Relaxed structures from a DFT study of F on O's site next to Sc on Hf's site in HfZrO4 (Pc)

They can include metastable forms and reference structures, such as a clean host or a free molecule. Learned potentials proposed many of the starting structures, and made any amorphous part.

A periodic cell (FHf23O95ScZr24), relaxed in HSE06:
144
Lattice="-5.2703 -10.0914 5.0721 -5.2277 5.0457 -10.1443 5.2845 -5.0457 -10.1443" pbc="T T T"
Zr -0.108 -1.175 -17.751
O -1.369 -4.86 -16.473
O -1.366 0.19 -16.475
O -0.677 -2.176 -15.94
Hf -2.42 -6.218 -15.206
Hf 0.223 -3.846 -15.234
Hf -2.413 -1.17 -15.211
O -1.159 -4.841 -13.962
O -3.784 -5.223 -13.926
O -3.791 -0.179 -13.947
O -1.158 0.183 -13.95
O -4.517 -7.911 -13.406
O -1.873 -7.206 -13.374
O -4.521 -2.87 -13.391
O 0.732 -2.873 -13.41
O -1.897 -2.172 -13.401
Zr -0.093 -6.173 -12.759
Zr -2.741 -8.917 -12.678
Zr -5.383 -6.231 -12.67
Zr -2.754 -3.854 -12.657
Zr 2.509 -3.854 -12.667
Zr -0.121 -1.183 -12.675
Zr -2.752 1.181 -12.67
O -4.008 -10.258 -11.405
O -1.381 -9.913 -11.42
O -4.033 -5.219 -11.382
O 1.215 -5.24 -11.409
O -1.394 -4.946 -11.407
O 3.859 -4.873 -11.4
O -4 -0.193 -11.401
O -1.374 0.179 -11.402
O -3.279 -7.887 -10.861
O -5.939 -7.233 -10.86
O 1.932 -2.863 -10.861
O -5.949 -2.182 -10.869
O -0.705 -2.215 -10.881
O -3.321 2.187 -10.866
F -0.67 -7.259 -10.841
O -3.316 -2.869 -10.847
Hf -2.408 -11.244 -10.142
Sc 0.275 -9.025 -10.067
Hf -5.049 -8.915 -10.139
Hf -2.51 -6.178 -10.097
Hf 2.817 -6.247 -10.14
Hf -5.081 -3.852 -10.13
Hf 0.197 -3.877 -10.134
Hf -2.426 -1.172 -10.139
Hf -5.054 1.17 -10.137
O -3.808 -10.27 -8.877
O -1.189 -9.933 -8.859
O -3.819 -5.212 -8.862
O 1.445 -5.231 -8.881
O -6.438 -4.872 -8.87
O -1.189 -4.873 -8.884
O 4.076 -4.863 -8.873
O -3.803 -0.178 -8.875
O -6.436 0.178 -8.875
O -1.173 0.176 -8.879
O -1.901 -7.225 -8.36
O -1.909 -12.28 -8.334
O -4.521 -7.901 -8.348
O 0.736 -7.913 -8.295
O -7.163 -7.228 -8.334
O 3.355 -7.223 -8.334
O -4.54 -2.864 -8.326
O 0.717 -2.871 -8.341
O -7.158 -2.186 -8.328
O -1.906 -2.175 -8.334
O -4.536 2.177 -8.331
Zr -0.142 -11.27 -7.598
Zr -2.75 -8.917 -7.61
Zr 2.477 -8.903 -7.596
Zr -5.405 -6.235 -7.59
Zr -0.135 -6.248 -7.597
Zr -8.03 -3.862 -7.6
Zr 2.488 -3.87 -7.604
Zr -2.764 -3.845 -7.584
Zr -5.4 -1.176 -7.594
Zr -0.133 -1.18 -7.601
Zr -2.761 1.19 -7.602
O -4.02 -10.28 -6.329
O 1.23 -10.279 -6.31
O -1.394 -9.907 -6.319
O -9.287 -5.229 -6.327
O -4.028 -5.228 -6.329
O 1.234 -5.233 -6.33
O -6.656 -4.861 -6.328
O -1.4 -4.861 -6.329
O -4.019 -0.177 -6.331
O -1.391 0.184 -6.332
O -0.714 -12.287 -5.788
O -3.333 -7.898 -5.799
O 1.929 -7.906 -5.769
O -5.966 -7.239 -5.796
O -0.709 -7.234 -5.785
O -8.587 -2.858 -5.78
O -3.338 -2.85 -5.794
O 1.921 -2.858 -5.794
O -5.962 -2.177 -5.773
O -0.71 -2.194 -5.798
O -3.33 2.202 -5.798
Hf 0.182 -13.964 -5.064
Hf -2.441 -11.268 -5.062
Hf -5.06 -8.912 -5.063
Hf 0.188 -8.913 -5.056
Hf -7.7 -6.223 -5.064
Hf -2.447 -6.215 -5.06
Hf -5.074 -3.87 -5.067
Hf 0.185 -3.875 -5.066
Hf -2.43 -1.176 -5.07
O -3.818 -10.269 -3.8
O -1.19 -9.914 -3.797
O -9.079 -5.23 -3.803
O -3.828 -5.207 -3.803
O -6.453 -4.859 -3.809
O -1.193 -4.868 -3.804
O -3.828 -0.179 -3.811
O -1.197 0.176 -3.803
O -1.924 -12.269 -3.256
O -4.547 -7.908 -3.259
O -7.173 -7.222 -3.268
O -1.923 -7.221 -3.259
O -4.56 -2.852 -3.264
O 0.705 -2.872 -3.262
O -1.925 -2.178 -3.265
Zr -2.783 -8.904 -2.52
Zr -5.402 -6.207 -2.513
Zr -0.155 -6.218 -2.533
Zr -2.799 -3.856 -2.498
Zr -0.159 -1.188 -2.525
O -4.041 -10.281 -1.256
O -1.417 -9.909 -1.253
O -3.987 -5.284 -1.258
O -1.391 -4.85 -1.256
O -3.336 -7.926 -0.697
O -5.97 -7.236 -0.715
O -3.372 -2.849 -0.734
O -0.721 -2.193 -0.716
Hf -2.46 -11.269 0.006
Hf -5.082 -8.916 0.011
Hf -2.458 -6.216 0.001
O -3.837 -10.28 1.272
O -3.827 -5.254 1.296
O -4.571 -7.925 1.823

A periodic cell (FHf23O95ScZr24, charge -1, net moment 1 μB), relaxed in HSE06:
144
Lattice="-5.2703 -10.0914 5.0721 -5.2277 5.0457 -10.1443 5.2845 -5.0457 -10.1443" pbc="T T T"
Zr -0.119 -1.183 -17.746
O -1.34 -4.878 -16.468
O -1.368 0.189 -16.472
O -0.679 -2.184 -15.93
Hf -2.358 -6.225 -15.169
Hf 0.219 -3.881 -15.221
Hf -2.407 -1.174 -15.2
O -3.799 -0.169 -13.954
O -1.157 0.2 -13.95
O -3.818 -5.244 -13.932
O -1.255 -4.688 -13.92
O -4.534 -7.928 -13.388
O -1.901 -7.219 -13.389
O -4.524 -2.866 -13.401
O 0.734 -2.851 -13.406
O -1.924 -2.113 -13.361
Zr -0.123 -6.164 -12.795
Zr -2.749 -8.927 -12.675
Zr -5.384 -6.229 -12.677
Zr -2.765 -3.855 -12.663
Zr 2.513 -3.849 -12.657
Zr -0.127 -1.184 -12.674
Zr -2.75 1.178 -12.675
O -4.014 -10.261 -11.404
O -1.389 -9.926 -11.422
O -4.031 -5.219 -11.385
O 1.261 -5.219 -11.412
O -1.395 -4.929 -11.384
O 3.881 -4.859 -11.4
O -4 -0.191 -11.409
O -1.375 0.189 -11.397
O -3.284 -7.887 -10.858
O -5.938 -7.229 -10.855
O 1.931 -2.849 -10.853
O -5.947 -2.182 -10.885
O -0.696 -2.207 -10.867
O -3.325 2.187 -10.873
F -0.697 -7.287 -10.831
O -3.317 -2.863 -10.835
Hf 2.813 -6.235 -10.154
Hf -2.412 -11.254 -10.14
Sc 0.276 -9.019 -10.069
Hf -5.048 -8.911 -10.141
Hf -2.499 -6.178 -10.1
Hf 0.201 -3.891 -10.148
Hf -5.076 -3.85 -10.135
Hf -2.422 -1.174 -10.142
Hf -5.058 1.171 -10.144
O -3.805 -10.265 -8.879
O -1.186 -9.929 -8.861
O -3.813 -5.217 -8.864
O 1.441 -5.235 -8.879
O -6.424 -4.871 -8.869
O -1.183 -4.873 -8.876
O 4.068 -4.862 -8.872
O -3.802 -0.175 -8.887
O -6.441 0.184 -8.879
O -1.172 0.174 -8.875
O -1.901 -7.222 -8.351
O -7.159 -2.19 -8.383
O -1.902 -12.272 -8.334
O -4.52 -7.902 -8.344
O 0.739 -7.918 -8.288
O -7.162 -7.228 -8.333
O 3.349 -7.222 -8.331
O -4.525 -2.867 -8.346
O 0.715 -2.877 -8.335
O -1.906 -2.172 -8.33
O -4.54 2.175 -8.336
Zr -0.132 -11.264 -7.596
Zr -2.749 -8.918 -7.614
Zr 2.482 -8.909 -7.59
Zr -5.405 -6.235 -7.589
Zr -0.132 -6.249 -7.594
Zr 2.487 -3.87 -7.605
Zr -8.011 -3.838 -7.577
Zr -2.761 -3.847 -7.59
Zr -5.404 -1.189 -7.616
Zr -0.134 -1.184 -7.6
Zr -2.767 1.185 -7.599
O -4.017 -10.274 -6.329
O 1.241 -10.267 -6.32
O -1.391 -9.903 -6.321
O -9.284 -5.225 -6.321
O -4.027 -5.225 -6.332
O 1.235 -5.23 -6.331
O -6.665 -4.898 -6.332
O -1.398 -4.862 -6.33
O -4.018 -0.201 -6.339
O -1.393 0.185 -6.329
O -6.008 -2.276 -5.91
O -0.715 -12.279 -5.784
O -3.331 -7.9 -5.796
O 1.934 -7.906 -5.763
O -5.964 -7.247 -5.792
O -0.703 -7.235 -5.782
O -3.334 -2.851 -5.797
O 1.924 -2.854 -5.794
O -8.6 -2.843 -5.778
O -0.709 -2.191 -5.796
O -3.339 2.199 -5.806
Hf 0.184 -13.959 -5.062
Hf -2.442 -11.262 -5.064
Hf -5.062 -8.916 -5.062
Hf 0.194 -8.925 -5.061
Hf -7.704 -6.228 -5.064
Hf -2.444 -6.218 -5.064
Hf -5.067 -3.869 -5.065
Hf 0.185 -3.871 -5.069
Hf -2.437 -1.17 -5.065
O -3.822 -10.275 -3.797
O -1.202 -9.906 -3.798
O -9.086 -5.237 -3.803
O -3.831 -5.242 -3.807
O -6.457 -4.864 -3.813
O -1.197 -4.863 -3.811
O -3.794 -0.124 -3.822
O -1.178 0.176 -3.802
O -1.928 -12.265 -3.255
O -4.553 -7.918 -3.255
O -7.175 -7.229 -3.267
O -1.925 -7.219 -3.26
O -4.54 -2.891 -3.283
O 0.708 -2.865 -3.267
O -1.923 -2.165 -3.258
Zr -2.786 -8.903 -2.523
Zr -5.405 -6.209 -2.516
Zr -0.157 -6.214 -2.541
Zr -2.817 -3.848 -2.512
Zr -0.148 -1.179 -2.524
O -4.04 -10.283 -1.251
O -1.418 -9.908 -1.254
O -3.994 -5.28 -1.263
O -1.388 -4.846 -1.263
O -3.339 -7.919 -0.712
O -5.971 -7.241 -0.713
O -3.373 -2.847 -0.733
O -0.72 -2.186 -0.716
Hf -2.456 -11.263 0.012
Hf -5.075 -8.914 0.016
Hf -2.458 -6.209 -0.017
O -3.818 -10.264 1.282
O -3.822 -5.252 1.289
O -4.566 -7.918 1.824

A periodic cell (FHf23O95ScZr24, charge -2), relaxed in HSE06:
144
Lattice="-5.2703 -10.0914 5.0721 -5.2277 5.0457 -10.1443 5.2845 -5.0457 -10.1443" pbc="T T T"
Zr -0.118 -1.208 -17.726
O -1.382 -4.883 -16.501
O -1.37 0.185 -16.494
O -0.69 -2.18 -15.954
Sc 0.201 -3.901 -15.274
Hf -2.403 -6.204 -15.216
Hf -2.388 -1.187 -15.208
O -3.814 -0.185 -13.952
O -1.228 0.303 -13.981
O -3.779 -5.211 -13.95
O -1.162 -4.843 -13.942
O -4.521 -7.901 -13.45
O -1.878 -7.228 -13.442
O -4.514 -2.865 -13.404
O -1.861 -2.13 -13.403
F 0.732 -2.813 -13.338
Zr -2.742 -8.912 -12.716
Zr -5.365 -6.219 -12.666
Zr -0.148 -6.201 -12.676
Zr -2.721 -3.836 -12.68
Zr -2.776 1.193 -12.694
Zr 2.563 -3.9 -12.619
Zr -0.142 -0.931 -12.597
O -4.003 -10.267 -11.43
O -1.393 -9.905 -11.426
O -4.029 -5.218 -11.395
O 1.234 -5.248 -11.401
O -1.408 -4.878 -11.383
O 3.887 -4.898 -11.406
O -4.025 -0.173 -11.41
O -1.445 0.174 -11.361
O -3.323 -7.886 -10.995
O -5.982 -7.232 -10.914
O -0.708 -7.24 -10.853
O -3.328 -2.843 -10.878
O -5.948 -2.174 -10.862
O -3.337 2.205 -10.883
O 1.981 -2.956 -10.812
O -0.695 -2.193 -10.834
Hf -2.445 -11.263 -10.156
Hf -5.05 -8.891 -10.197
Hf 0.167 -8.929 -10.136
Hf -2.473 -6.278 -10.074
Hf 2.815 -6.236 -10.129
Hf -5.051 -3.861 -10.136
Hf 0.188 -3.868 -10.126
Hf -2.438 -1.195 -10.11
Hf -5.057 1.173 -10.147
O -3.882 -10.295 -8.902
O -1.183 -9.973 -8.917
O 1.444 -5.246 -8.869
O -3.781 -5.129 -8.876
O -6.418 -4.872 -8.876
O -1.173 -4.869 -8.857
O 4.079 -4.881 -8.884
O -3.814 -0.164 -8.882
O -6.441 0.185 -8.889
O -1.18 0.179 -8.871
O -4.422 -7.668 -8.657
O -1.964 -12.295 -8.341
O 0.709 -7.937 -8.329
O -7.171 -7.198 -8.318
O -1.911 -7.228 -8.297
O 3.338 -7.235 -8.345
O 0.712 -2.872 -8.315
O -4.531 -2.831 -8.334
O -7.167 -2.178 -8.35
O -1.909 -2.169 -8.313
O -4.542 2.174 -8.35
Zr -0.165 -11.248 -7.613
Zr 2.487 -8.919 -7.601
Zr -5.397 -6.257 -7.598
Zr -0.163 -6.258 -7.6
Zr -2.759 -3.851 -7.588
Zr 2.48 -3.874 -7.605
Zr -8.02 -3.85 -7.602
Zr -5.391 -1.161 -7.599
Zr -0.133 -1.159 -7.605
Zr -2.771 1.19 -7.584
Zr -2.975 -8.929 -7.507
O 1.235 -10.29 -6.336
O -1.353 -9.906 -6.328
O -9.28 -5.228 -6.34
O -4.022 -5.237 -6.33
O 1.232 -5.229 -6.334
O -1.393 -4.854 -6.321
O -6.654 -4.836 -6.333
O -3.995 -0.221 -6.346
O -1.388 0.197 -6.317
O -3.894 -10.513 -6.191
O -0.712 -12.324 -5.834
O 1.917 -7.906 -5.797
O -5.975 -7.208 -5.789
O -0.695 -7.211 -5.752
O -8.582 -2.855 -5.795
O -3.327 -2.863 -5.765
O 1.915 -2.852 -5.786
O -5.956 -2.186 -5.802
O -0.716 -2.178 -5.781
O -3.348 2.202 -5.808
O -3.325 -7.9 -5.734
Hf -5.046 -8.95 -5.152
Hf 0.198 -13.973 -5.067
Hf 0.183 -8.924 -5.08
Hf -7.689 -6.222 -5.08
Hf -2.435 -6.204 -5.051
Hf -5.07 -3.864 -5.072
Hf 0.182 -3.875 -5.09
Hf -2.462 -1.149 -5.06
Hf -2.393 -11.296 -5.046
O -3.813 -10.273 -3.758
O -1.182 -9.915 -3.794
O -9.073 -5.226 -3.822
O -3.819 -5.209 -3.799
O -6.436 -4.871 -3.818
O -1.199 -4.85 -3.802
O -3.808 -0.108 -3.781
O -1.173 0.171 -3.792
O -4.541 -7.895 -3.27
O -7.192 -7.214 -3.265
O 0.703 -2.871 -3.276
O -4.553 -2.844 -3.265
O -1.91 -12.284 -3.24
O -1.92 -7.211 -3.249
O -1.933 -2.161 -3.246
Zr -2.799 -8.901 -2.535
Zr -5.41 -6.244 -2.539
Zr -0.149 -6.228 -2.538
Zr -2.794 -3.849 -2.524
Zr -0.142 -1.196 -2.531
O -1.419 -9.889 -1.255
O -4.051 -5.23 -1.259
O -1.42 -4.855 -1.265
O -4.039 -10.271 -1.238
O -3.357 -7.895 -0.718
O -5.986 -7.238 -0.728
O -3.358 -2.867 -0.709
O -0.728 -2.199 -0.728
Hf -2.454 -11.255 -0.003
Hf -5.085 -8.906 0.012
Hf -2.458 -6.213 -0.003
O -3.825 -10.265 1.272
O -3.835 -5.23 1.267
O -4.579 -7.909 1.81

A periodic cell (FHf23O95ScZr24), relaxed in DD-r2SCAN (20.5% exact exchange):
144
Lattice="-5.2573 -10.0683 5.0593 -5.2122 5.0342 -10.1186 5.2723 -5.0342 -10.1186" pbc="T T T"
Zr -0.103 -1.172 -17.707
O -1.352 -4.845 -16.432
O -1.35 0.193 -16.434
O -0.668 -2.167 -15.886
Hf -2.41 -6.202 -15.169
Hf 0.225 -3.841 -15.196
Hf -2.404 -1.166 -15.174
O -3.779 -5.219 -13.896
O -1.161 -4.825 -13.928
O -3.786 -0.187 -13.916
O -1.16 0.19 -13.918
O -4.51 -7.906 -13.362
O 0.725 -2.879 -13.366
O -1.897 -2.157 -13.358
O -1.874 -7.18 -13.329
O -4.513 -2.876 -13.347
Zr -0.089 -6.161 -12.726
Zr -2.73 -8.898 -12.648
Zr -5.365 -6.216 -12.64
Zr -2.742 -3.848 -12.628
Zr 2.507 -3.848 -12.637
Zr -0.116 -1.18 -12.645
Zr -2.74 1.176 -12.639
O -3.985 -10.239 -11.377
O -1.365 -9.883 -11.39
O -4.011 -5.212 -11.355
O 1.224 -5.233 -11.381
O -1.377 -4.93 -11.377
O 3.861 -4.858 -11.372
O -3.978 -0.197 -11.373
O -1.359 0.182 -11.374
O -3.264 -7.875 -10.822
O -5.917 -7.213 -10.82
F -0.665 -7.236 -10.802
O -3.3 -2.868 -10.807
O 1.933 -2.861 -10.821
O -5.926 -2.173 -10.829
O -0.697 -2.206 -10.842
O -3.306 2.177 -10.826
Hf -2.399 -11.217 -10.118
Hf -5.034 -8.897 -10.115
Hf -2.499 -6.164 -10.075
Hf 2.812 -6.231 -10.115
Hf 0.198 -3.871 -10.111
Hf -5.064 -3.847 -10.107
Hf -2.417 -1.168 -10.115
Hf -5.039 1.164 -10.112
Sc 0.271 -9.005 -10.048
O -3.804 -10.256 -8.858
O 1.435 -5.227 -8.862
O -6.426 -4.853 -8.852
O -1.191 -4.855 -8.865
O 4.06 -4.845 -8.855
O -3.799 -0.186 -8.856
O -6.425 0.184 -8.855
O -1.175 0.183 -8.86
O -1.192 -9.904 -8.84
O -3.814 -5.209 -8.845
O -1.91 -12.241 -8.303
O -4.514 -7.895 -8.317
O 0.727 -7.907 -8.265
O -7.15 -7.201 -8.303
O -1.9 -7.199 -8.331
O 3.34 -7.196 -8.303
O -4.533 -2.87 -8.295
O 0.71 -2.877 -8.311
O -7.144 -2.17 -8.296
O -1.906 -2.159 -8.303
O -4.529 2.16 -8.3
Zr -0.138 -11.243 -7.581
Zr -2.74 -8.899 -7.593
Zr 2.474 -8.885 -7.58
Zr -5.387 -6.22 -7.573
Zr -0.131 -6.232 -7.579
Zr -8.005 -3.856 -7.582
Zr 2.485 -3.863 -7.586
Zr -2.753 -3.839 -7.568
Zr -5.382 -1.172 -7.577
Zr -0.129 -1.176 -7.584
Zr -2.75 1.186 -7.584
O -3.999 -10.26 -6.314
O 1.238 -10.26 -6.295
O -1.38 -9.881 -6.303
O -9.252 -5.222 -6.312
O -4.006 -5.22 -6.314
O 1.241 -5.225 -6.315
O -6.627 -4.847 -6.313
O -1.385 -4.847 -6.313
O -3.998 -0.181 -6.316
O -1.377 0.187 -6.317
O -0.706 -12.255 -5.761
O -3.319 -7.885 -5.772
O -5.945 -7.218 -5.77
O -0.701 -7.214 -5.757
O -8.559 -2.857 -5.752
O 1.921 -2.857 -5.767
O -3.324 -2.849 -5.768
O -0.702 -2.185 -5.771
O -3.316 2.192 -5.771
O 1.929 -7.892 -5.743
O -5.94 -2.167 -5.745
Hf 0.182 -13.936 -5.053
Hf -2.433 -11.24 -5.051
Hf -5.045 -8.895 -5.052
Hf -7.678 -6.206 -5.053
Hf -5.059 -3.865 -5.057
Hf 0.185 -3.868 -5.054
Hf -2.423 -1.171 -5.059
Hf 0.189 -8.896 -5.045
Hf -2.439 -6.199 -5.049
O -3.814 -10.254 -3.795
O -1.193 -9.884 -3.791
O -9.062 -5.226 -3.798
O -3.824 -5.204 -3.799
O -6.443 -4.841 -3.804
O -1.197 -4.849 -3.798
O -3.823 -0.186 -3.806
O -1.2 0.183 -3.797
O -1.926 -12.23 -3.238
O -4.542 -7.902 -3.241
O -7.161 -7.194 -3.25
O -1.925 -7.193 -3.24
O -4.555 -2.858 -3.246
O 0.697 -2.878 -3.243
O -1.927 -2.162 -3.248
Zr -2.773 -8.886 -2.516
Zr -5.386 -6.192 -2.509
Zr -0.153 -6.203 -2.528
Zr -2.789 -3.85 -2.495
Zr -0.156 -1.185 -2.521
O -4.02 -10.262 -1.253
O -1.403 -9.883 -1.251
O -3.968 -5.276 -1.258
O -1.378 -4.836 -1.253
O -3.322 -7.913 -0.682
O -5.95 -7.215 -0.702
O -3.362 -2.845 -0.722
O -0.715 -2.184 -0.702
Hf -2.452 -11.241 0.005
Hf -5.068 -8.898 0.01
Hf -2.45 -6.201 0.001
O -3.834 -10.264 1.265
O -3.824 -5.25 1.287
O -4.566 -7.918 1.828

A periodic cell (FHf23O95ScZr24, charge -1, net moment 1 μB), relaxed in DD-r2SCAN (20.5% exact exchange):
144
Lattice="-5.2573 -10.0683 5.0593 -5.2122 5.0342 -10.1186 5.2723 -5.0342 -10.1186" pbc="T T T"
Zr -0.113 -1.181 -17.703
O -1.325 -4.865 -16.429
O -1.353 0.19 -16.432
O -0.67 -2.176 -15.877
Hf 0.222 -3.872 -15.181
Hf -2.398 -1.171 -15.164
Hf -2.351 -6.209 -15.134
O -3.811 -5.24 -13.901
O -1.254 -4.678 -13.897
O -3.793 -0.178 -13.922
O -1.159 0.205 -13.919
O -4.517 -2.873 -13.358
O 0.727 -2.856 -13.362
O -4.53 -7.924 -13.344
O -1.907 -7.196 -13.35
O -1.923 -2.101 -13.319
Zr -0.117 -6.158 -12.759
Zr -2.738 -8.908 -12.645
Zr -5.366 -6.215 -12.646
Zr -2.752 -3.848 -12.632
Zr 2.513 -3.844 -12.627
Zr -0.121 -1.18 -12.644
Zr -2.739 1.172 -12.644
O -3.992 -10.243 -11.375
O -1.372 -9.897 -11.393
O -4.01 -5.212 -11.358
O 1.274 -5.208 -11.382
O -1.382 -4.914 -11.356
O 3.885 -4.846 -11.372
O -3.979 -0.196 -11.381
O -1.36 0.19 -11.369
O -3.27 -7.875 -10.82
F -0.696 -7.267 -10.789
O -5.917 -7.21 -10.815
O -3.302 -2.862 -10.796
O 1.932 -2.846 -10.813
O -5.925 -2.175 -10.845
O -0.689 -2.199 -10.829
O -3.31 2.176 -10.834
Hf -2.403 -11.227 -10.116
Sc 0.272 -9.001 -10.051
Hf -5.033 -8.895 -10.118
Hf -2.489 -6.164 -10.079
Hf 2.807 -6.22 -10.13
Hf 0.203 -3.885 -10.125
Hf -5.06 -3.846 -10.111
Hf -2.414 -1.171 -10.118
Hf -5.042 1.165 -10.12
O -3.801 -10.251 -8.861
O 1.431 -5.233 -8.86
O -1.185 -4.856 -8.858
O 4.051 -4.846 -8.854
O -3.798 -0.184 -8.868
O -6.429 0.189 -8.861
O -1.175 0.179 -8.856
O -1.189 -9.9 -8.842
O -3.808 -5.215 -8.847
O -6.412 -4.854 -8.85
O -7.144 -2.176 -8.352
O -1.902 -12.234 -8.305
O -4.513 -7.897 -8.314
O 0.73 -7.913 -8.258
O -7.149 -7.202 -8.302
O -1.901 -7.196 -8.321
O 3.334 -7.196 -8.301
O -4.518 -2.873 -8.316
O 0.707 -2.883 -8.305
O -1.906 -2.157 -8.3
O -4.533 2.158 -8.306
Zr -0.128 -11.239 -7.579
Zr -2.739 -8.901 -7.596
Zr 2.479 -8.892 -7.574
Zr -5.387 -6.221 -7.572
Zr -0.128 -6.235 -7.576
Zr 2.483 -3.864 -7.588
Zr -7.986 -3.833 -7.56
Zr -2.751 -3.842 -7.573
Zr -5.386 -1.185 -7.598
Zr -0.13 -1.182 -7.582
Zr -2.757 1.179 -7.582
O -3.996 -10.255 -6.314
O 1.25 -10.251 -6.303
O -1.376 -9.878 -6.306
O -9.248 -5.219 -6.306
O -4.006 -5.219 -6.318
O 1.243 -5.224 -6.315
O -6.637 -4.884 -6.316
O -1.384 -4.848 -6.315
O -3.999 -0.204 -6.324
O -1.379 0.188 -6.313
O -5.989 -2.268 -5.884
O -0.707 -12.248 -5.757
O -3.317 -7.888 -5.769
O -5.943 -7.228 -5.766
O -0.696 -7.216 -5.754
O 1.924 -2.854 -5.767
O -8.573 -2.843 -5.752
O -3.321 -2.849 -5.771
O -0.701 -2.184 -5.77
O -3.325 2.19 -5.781
O 1.934 -7.893 -5.738
Hf 0.185 -13.932 -5.051
Hf -2.433 -11.235 -5.052
Hf -5.048 -8.899 -5.051
Hf -7.682 -6.213 -5.053
Hf -2.436 -6.204 -5.053
Hf -5.053 -3.864 -5.054
Hf 0.186 -3.866 -5.058
Hf -2.429 -1.166 -5.053
Hf 0.196 -8.908 -5.049
O -3.818 -10.26 -3.792
O -1.204 -9.877 -3.792
O -9.069 -5.234 -3.797
O -3.827 -5.242 -3.803
O -6.447 -4.849 -3.808
O -1.201 -4.845 -3.804
O -3.783 -0.127 -3.818
O -1.178 0.181 -3.795
O -4.534 -2.905 -3.266
O -1.93 -12.227 -3.236
O -4.547 -7.913 -3.237
O -7.163 -7.204 -3.25
O -1.926 -7.194 -3.242
O 0.7 -2.871 -3.25
O -1.924 -2.152 -3.241
Zr -2.776 -8.886 -2.518
Zr -5.388 -6.196 -2.513
Zr -0.154 -6.2 -2.536
Zr -2.806 -3.844 -2.509
Zr -0.145 -1.177 -2.519
O -1.405 -9.883 -1.251
O -3.974 -5.273 -1.263
O -1.376 -4.833 -1.26
O -4.02 -10.264 -1.248
O -3.325 -7.907 -0.698
O -5.95 -7.221 -0.7
O -3.364 -2.843 -0.723
O -0.715 -2.179 -0.702
Hf -2.449 -11.237 0.01
Hf -5.061 -8.897 0.014
Hf -2.451 -6.195 -0.017
O -3.814 -10.25 1.274
O -3.82 -5.249 1.281
O -4.56 -7.912 1.829
